| Crystal | System | Functional | Remark | log10 of the uptake rate ratio of Ru(0001) to SiOCH at 150 °C | log10 of the uptake rate ratio of Ru(0001) to SiOCH at 250 °C | log10 of the uptake rate ratio of Ru(0001) to SiOCH at 350 °C |
|---|---|---|---|---|---|---|
| bare Ru(0001) versus methylated amorphous SiO2 (a model of SiOCH), with 2.8 Si-CH3 and 1.4 OH per nm² | initial uptake of (ethylcyclopentadienyl)(pyrrolyl)ruthenium with no inhibitor, precursor supplied at 10 Pa | transition-state theory on optB88-vdW//r2SCAN+rVV10 (no better than guessing on published processes) | r2SCAN+rVV10 missed its lab check on sticking probabilities; first steps on ideal surfaces, not a film's selectivity; one patch of a glass that a learned potential made; the slab may have a lower form; this approach missed its lab check on selectivity; uptake on Ru(0001) may be too high | 10.0 | 8.2 | 7.0 |